amorphous SiO<sub>2</sub>/HfO<sub>2</sub> with a mixed-oxide dipole layer (75% Be, 25% Al)
functional: r2SCAN
remark: a learned potential made the glass
threshold shift: 0.240 V
added thickness: 1.37 Å
energy per cation from its crystalline oxide: 0.480 eV

Ta<sub>2</sub>O<sub>5</sub>(100) (C2/c)/InGaO<sub>3</sub>(0001) (P6<sub>3</sub>/mmc) heterointerface
functional: r2SCAN+rVV10 with HSE06 band edges
valence offset (film less substrate): 0.468 eV
conduction offset (film less substrate): 1.86 eV

Pt(100) (Fm-3m) contact to NaYS<sub>2</sub>(10-14) (R-3m)
functional: r2SCAN+rVV10 with HSE06 band edges
remark: this method failed a lab check: a barrier's change between two metals on one substrate
electron barrier: 1.27 eV
hole barrier: 1.92 eV

Li<sub>2</sub>S(111) (Fm-3m) on top of CdS(111)A (F-43m), fit 2
functional: r2SCAN+rVV10
work of separation: 0.861 J/m²
shortest distance across: 2.38 Å
interface dipole: -1.25 eV

I-42m Zr3GeO8(001) on P42/nmc HfO2(001)
functional: r2SCAN+rVV10
work of separation: 3.36 J/m²
shortest distance across: 2.13 Å
interface dipole: -0.430 eV

Cmcm LaRh(001) on P21/c LaTaO4(100)
functional: r2SCAN+rVV10
shortest distance across: 2.37 Å
interface dipole: 0.390 eV

KBr(100) (Fm-3m) on top of AgAlTe<sub>2</sub>(101) (I-42d)
functional: r2SCAN+rVV10
work of separation: 0.248 J/m²
shortest distance across: 2.44 Å
interface dipole: -1.49 eV

Fm-3m CsF(110) on Fddd SrN6(011), fit 3
functional: r2SCAN+rVV10
work of separation: 0.509 J/m²
shortest distance across: 2.45 Å
interface dipole: -3.51 eV

O<sub>6</sub>Sc<sub>2</sub>Sr<sub>3</sub> [I4/mmm, #139]
functional: r2SCAN
strain at the best match to Si(001) that keeps its symmetry: 5.1 %
smallest cell that fits Si(001) within 2%: 133 Å²
strain at the best simple match to Si(001) that keeps its symmetry: 5.1 %
strain at the best simple match to Si(001): 5.1 %

HfIn<sub>2</sub>Rh<sub>2</sub>Ru [Cmmm, #65]
functional: r2SCAN
volume: 16.5 Å³ per atom

Cr<sub>7</sub>S<sub>6</sub>Se<sub>3</sub>Zn<sub>2</sub> [P-31m, #162]
functional: r2SCAN
strain at the best match to GaN(0001) that keeps its symmetry: 1.4 %
smallest cell that fits GaN(0001) within 2%: 35 Å²
strain at the best simple match to GaN(0001) that keeps its symmetry: 1.4 %
strain at the best simple match to GaN(0001): 1.4 %

Ag<sub>2</sub>F(10-10) (P-3m1) contact to MgSb<sub>2</sub>O<sub>6</sub>(001) (P4<sub>2</sub>/mnm)
functional: r2SCAN+rVV10 with HSE06 band edges
remark: this method failed a lab check: a barrier's change between two metals on one substrate
electron barrier: 1.61 eV
hole barrier: 1.66 eV

BaSnO<sub>3</sub>(100) (Pm-3m) on top of ZnSe(100) (F-43m), fit 2
functional: r2SCAN+rVV10
work of separation: 1.11 J/m²
shortest distance across: 2.13 Å
interface dipole: -0.844 eV

Mo<sub>2</sub>N(001) (I4<sub>1</sub>/amd) contact to SrS(100) (Fm-3m)
functional: r2SCAN+rVV10 with HSE06 band edges
remark: this method failed a lab check: a barrier's change between two metals on one substrate
electron barrier: 0.515 eV
hole barrier: 2.90 eV

interface of AlAsSb (75% Sb) with HgZnTe (25% Hg) (substrate: GaAs<sub>0.125</sub>Sb<sub>0.875</sub>(110))
functional: HSE06 with spin–orbit coupling
hole barrier from the first layer into the second: -0.00933 eV
calculated first layer's gap: 1.48 eV
calculated second layer's gap: 1.28 eV

CaCl<sub>2</sub>(010) (Pnnm)/BiSe<sub>2</sub>(100) (C2/m) heterointerface
functional: r2SCAN+rVV10 with HSE06 band edges
valence offset (film less substrate): -2.71 eV
conduction offset (film less substrate): 3.39 eV

CoLaSi [P4/nmm, #129]
functional: r2SCAN
net magnetic moment: 0.00 μB per atom

Ga<sub>2</sub>O<sub>3</sub>(10-11) (R-3c) on top of SnO<sub>2</sub>(100) (P4<sub>2</sub>/mnm)
functional: r2SCAN+rVV10
work of separation: 1.39 J/m²
shortest distance across: 1.92 Å
interface dipole: 0.463 eV

Al<sub>2</sub>O<sub>3</sub>(01-12) (R-3c)/BeO(10-10) (P6<sub>3</sub>mc) heterointerface
functional: r2SCAN+rVV10 with HSE06 band edges
valence offset (film less substrate): 0.232 eV
conduction offset (film less substrate): -1.17 eV

In0.5625Al0.125Ga0.3125As/In0.875Al0.125P on InP(001)
functional: HSE06 with spin–orbit coupling
electron barrier from the first layer into the second: 0.400 eV
hole barrier from the first layer into the second: 0.402 eV
calculated first layer's gap: 0.771 eV
calculated second layer's gap: 1.57 eV

Ti<sub>5</sub>Al<sub>2</sub>C<sub>3</sub>(0001) (R-3m) contact to SnO(001) (P4/nmm)
functional: r2SCAN+rVV10 with HSE06 band edges
remark: this method failed a lab check: a barrier's change between two metals on one substrate
electron barrier: -0.143 eV
hole barrier: 0.385 eV

interface of InGaAs (43.75% In) with InAlAs (31.25% In) (substrate: In<sub>0.25</sub>Al<sub>0.75</sub>As(001))
functional: HSE06 with spin–orbit coupling
electron barrier from the first layer into the second: 0.767 eV
hole barrier from the first layer into the second: 0.388 eV
calculated first layer's gap: 0.743 eV
calculated second layer's gap: 1.90 eV

Cr(100) (Im-3m) on top of TaN(10-10) (P-6m2)
functional: r2SCAN+rVV10
work of separation: 4.26 J/m²
shortest distance across: 1.94 Å
contact potential: -1.66 eV

CaHf<sub>3</sub>O<sub>8</sub>Rb<sub>2</sub> [R-3m, #166]
functional: r2SCAN
bulk modulus: 69 GPa

V<sub>3</sub>Si(100) (Pm-3n) on top of MgO(100) (Fm-3m)
functional: r2SCAN+rVV10
shortest distance across: 1.99 Å
interface dipole: 1.57 eV

PTi<sub>3</sub> [Pnma, #62]
functional: PBEsol
net magnetic moment: 0.00 μB per atom

HfW<sub>2</sub>(111) (Fd-3m) contact to K<sub>3</sub>Sb(0001) (P6<sub>3</sub>/mmc)
functional: r2SCAN+rVV10 with HSE06 band edges
remark: this method failed a lab check: a barrier's change between two metals on one substrate
electron barrier: -0.402 eV
hole barrier: 1.27 eV

interface of ZnSeTe (75% Te) with MgS (substrate: ZnSe<sub>0.79</sub>Te<sub>0.21</sub>(110))
functional: HSE06 with spin–orbit coupling
electron barrier from the first layer into the second: -0.0426 eV
hole barrier from the first layer into the second: 2.56 eV
calculated first layer's gap: 1.83 eV
calculated second layer's gap: 4.34 eV

interface of HgZnTe (43.75% Hg) with Hg<sub>0.375</sub>Cd<sub>0.625</sub>S<sub>0.25</sub>Te<sub>0.75</sub> (substrate: CdTe(001))
functional: HSE06 with spin–orbit coupling
electron barrier from the first layer into the second: -0.293 eV
hole barrier from the first layer into the second: 0.184 eV
calculated first layer's gap: 0.604 eV
calculated second layer's gap: 0.495 eV

Pt(100) (Fm-3m) on top of HfO<sub>2</sub>(111) (P2<sub>1</sub>/c), fit 2
functional: r2SCAN+rVV10
shortest distance across: 2.05 Å
interface dipole: 0.800 eV

Fm-3m Al(111) on Fm-3m K2Te(111)
functional: r2SCAN+rVV10
shortest distance across: 2.80 Å
interface dipole: 1.81 eV

BaSe(100) (Fm-3m)/HfS<sub>2</sub>(0001) (P-3m1) heterointerface
functional: r2SCAN+rVV10 with HSE06 band edges
valence offset (film less substrate): 1.54 eV
conduction offset (film less substrate): 2.36 eV